Crystal, Space group, Functional, Result
RuRh2Al3, P4/mmm, PBEsol, computed band gap 0.00 eV
Ca2PdCuP2, P-6m2, PBEsol, lowest optical phonon frequency at Γ (imaginary shown as negative) 86.47 cm⁻¹